First-principles data

HSE06 + Boltzmann transport with a constant relaxation time gives Nb3Al2C [P4132] (r2SCAN structure) (remark: the same calculation in r2SCAN missed its lab check on Hall coefficients for a constant mean free path) an initial slope dρ_H/dB of the ordinary Hall resistivity at 295 K (negative if electron-like) of -8.47 ×10⁻¹⁰ m³/C.
r²SCAN+rVV10 predicts that the reaction Si-O + NH3 → Si-NH2 + H-O of one molecule with one Si-O bond in porous low-k organosilicate glass (SiCOH) with two methyl groups per three Si atoms (simulated as Si27C18O45H54) (at the saddle point for cleaving one typical 1.62 Å bond of a 141° Si–O–Si bridge, attacked Si center with 3 O and 1 C ligands, leaving O linked to 2 Si) (remark: the glass is a bond-switching model) has a net Bader charge of the silicon atom under attack of 3.12 e, a Bader charge on the leaving O atom of -1.53 e, a Bader charge on the N atom of the molecule of -1.49 e and a Bader charge q(H) of the transferred atom of 0.58 e.
transition-state theory on optB88-vdW//r²SCAN+rVV10 gives the reaction O-H* + Ru(tmm)(CO)3 → O-Ru(CO)3(tmm·H)* (Ru(tmm)(CO)3 = tricarbonyl(trimethylenemethane)ruthenium) at a full inhibitor layer of trimethoxy(propyl)silane (bound by Si(nPr)(OMe)3 + H* → SiC5H13O2* + CH4O; 2.3 per nm²) on monoclinic ZrO2(-111), hydroxylated (4.5 bridging OH per nm²) (1.33 nm² slab cell, gas phase at 10 Pa) (remark: not checked against measurements; from a constrained structure, not a true saddle; the final products' energy is unknown; with estimated vibrations) a lg(r_net / s⁻¹) per site, competing pathways excluded, T = 150 °C of -37.3, a lg(r_net / s⁻¹) per site, competing pathways excluded, T = 250 °C of -30.3 and a lg(r_net / s⁻¹) per site, competing pathways excluded, T = 350 °C of -25.5.
PBEsol + Boltzmann transport with a constant mean free path predicts that Pd3Pb2As [Cmc21] (r2SCAN structure, axes c < b < a) (remark: not checked against measurements) has an orbital MR (B ⊥ I, Bλ = 100 T nm, three-axis average) of 2.1 %, an orbital MR (B ⊥ I, Bλ = 1000 T nm, three-axis average) of 47 %, a longitudinal Lorentz-force magnetoresistance Δρ/ρ_0 (three-axis mean, B × mean free path = 100 T nm) of 0.70 % and a longitudinal Lorentz-force magnetoresistance Δρ/ρ_0 (three-axis mean, B × mean free path = 1000 T nm) of 13 %.
harmonic transition-state theory on rev-vdW-DF2 predicts that the reaction Al(C2H5)* + H* → Al* + C2H6* on Al/Ir-terminated IrAl(110) (remark: this method missed its lab check on barriers) has a log10 of the forward rate coefficient in s⁻¹ per surface site at 200 °C, for unit coverages of the reactants of -7.1, a log10 of the forward rate coefficient in s⁻¹ per surface site at 300 °C, for unit coverages of the reactants of -3.7, a log10 of the forward rate coefficient in s⁻¹ per surface site at 400 °C, for unit coverages of the reactants of -1.3 and a log10 of the reverse rate constant in s⁻¹ at 300 °C, per site at unit coverages of 3.4.
BEEF-vdW on rescaled rev-vdW-DF2 geometries gives N in place of one Ti atom 1.0 Å below the Si-terminated C54-TiSi2(111) surface (axes a < b < c, N relaxes off the site) (remark: the same calculation in rev-vdW-DF2 missed its lab check on pure metals; the clean surface is partly reconstructed) a ΔE_sub (N from NH3(g) − 3/2 H2(g), Ti to Ti(s)) of 2.28 eV and a segregation energy ΔE_seg referenced to a like site 4.7 Å beneath the surface (negative values favour this site) of -2.28 eV.
optB88-vdW//rev-vdW-DF2 predicts that CHC(CH)O* dissociation into CHCO* and CH* on Ru(10-15) (remark: the same calculation in rev-vdW-DF2 missed its lab check) has a forward barrier E_a,fwd, referenced to the adsorbed reactant of 1.00 eV.
r²SCAN+rVV10 gives a C atom (bonded to 3 H and C; one of 2 alike) of intact adsorbed acetone on p(2×1)-O/Mo(110) (0.5 ML, threefold hollow) (surface coverage 0.89 nm⁻²) a shortest C–H bond of 1.09 Å, a maximum bond distance r_max(C–H) of 1.10 Å, a bonded C–C distance of 1.48 Å and a height h above the top non-H atom of the adsorbate-free slab of 2.6 Å.
r²SCAN with spin–orbit coupling gives AuSn2 [Pbca] (r2SCAN structure, axes a < b < c) an average carrier speed at the Fermi level of 5.63 ×10⁵ m/s.
r²SCAN+rVV10 predicts that the reaction [C2H3O2]* + Ru(EtCp)2 → EtCp* + [C2H3O2]Ru(EtCp) (Ru(EtCp)2 = bis(ethylcyclopentadienyl)ruthenium) at a full inhibitor layer of acetic acid (bound by AcOH + OH* → C2H3O2* + H2O; 3.4 per nm²), less one molecule per cell, on amorphous SiO2 with 4.1 OH per nm² (1.45 nm² cell) (remark: not checked against measurements; one patch of a glass that a learned potential made; the slab has a lower form) has a reaction energy from the separated reactants to the adsorbed products of 1.49 eV and a reaction energy from the separated reactants to the separated products of 2.83 eV.
r2SCAN meta-GGA gives S substituting for Al at the Σ5 (210)[001] symmetric tilt grain boundary in L12 Al3Sc (one solute atom per 1.12 nm²) (remark: not checked against measurements) a ΔW_sep per solute atom (Rice-Wang), solute at the most stable site of either fracture surface, negative for embrittlement of -1.55 eV, a solute-induced change in work of separation, with the solute at its most stable site on either fracture surface of -0.22 J m⁻² and a surface segregation energy from a substitutional site in bulk Al3Sc, solute at its most stable site on either fracture surface (negative if bound) of -2.94 eV.
LAK predicts that T′-La2O4Pd (DFT-r2SCAN optimised crystal structure) (remark: it has a gap, or nearly one, in some functional, so may be no metal) has a Sharvin conductance per unit area through the (001) plane of 0.00605 ×10¹⁵ S/m², a Sharvin conductance per unit area through the (100) plane of 0.149 ×10¹⁵ S/m², a Sharvin conductance per unit area through the (110) plane of 0.164 ×10¹⁵ S/m², a Sharvin conductance per unit area through the (101) plane of 0.142 ×10¹⁵ S/m² and a Sharvin conductance per unit area through the (111) plane of 0.160 ×10¹⁵ S/m².
DD-RSH-CAM gives the Ru_i defect in cubic AsB [F-43m] (remark: a lower state may be missing; this method missed its lab check on levels) an emission bandwidth at room temperature for electron capture by a center of charge +1 of 0.32 eV.
DFT-LDA predicts that substoichiometric polar Pca2_1 HfO2 with uncompensated oxygen vacancies occupying 1.56% of the O sublattice ((001) layer strained -2% along both in-plane axes, Hf32O63 cell, single ferroelectric domain, long axis labeled 1, polarized along axis 3 relative to the fluorite structure) (remark: not checked against measurements) has a piezoelectric tensor component e33 of -1.08 C m⁻², a piezoelectric tensor component e31 of -0.75 C m⁻², a piezoelectric tensor component e32 of -1.42 C m⁻², a piezoelectric tensor component e15 of 0.01 C m⁻² and a piezoelectric tensor component e24 of 0.85 C m⁻².
r2SCAN meta-GGA gives a Ga atom (neighbours O at 1.90, 1.91, 1.94 and 1.95 Å; nearest metal Ga at 2.66 Å; 2.36 Å from the defect) at an O vacancy (charge +1; the missing O was bonded to 3 Ga; nearest metals Ga at 1.9 Å, Ga at 2.1 Å, Ga at 2.4 Å, Ga at 2.4 Å and Ga at 3.2 Å) in amorphous Ga-Zn oxide (Ga:Zn = 5:1) (remark: not checked against measurements; a learned potential made the glass; this method's Ga and In couplings were 30 to 70% too small in two measured radicals; the isotropic part lacks core polarization; this form is never the stable one in HSE06) an isotropic hyperfine parameter for ⁶⁹Ga of 967 MHz, a smallest-magnitude ⁶⁹Ga A-tensor principal value of 920 MHz, an intermediate-magnitude principal value of the ⁶⁹Ga hyperfine tensor of 925 MHz and a largest-magnitude principal value of the ⁶⁹Ga hyperfine tensor of 1057 MHz.
r²SCAN+rVV10 gives the reaction [C4H12NSi]* + Hf(NMe2)4 → NMe2* + [C4H12NSi]Hf(NMe2)3* (Hf(NMe2)4 = tetrakis(dimethylamido)hafnium) at a full inhibitor layer of (dimethylamino)trimethylsilane (bound by SiMe3(NMe2) → SiC4H12N* + CH3*; 0.9 per nm²) on bare amorphous Al2O3 (1.11 nm² cell) (remark: an unconfirmed saddle; one patch of a glass that a learned potential made) a transition-state Hf-N distance of the reacting pairs, shorter of the two of 2.10 Å, a reacting Hf-N distance at the transition state (longer of two) of 4.30 Å, a transition-state N-Al distance of the reacting pairs, shorter of the two of 2.24 Å and a reacting N-Al distance at the transition state (longer of two) of 3.15 Å.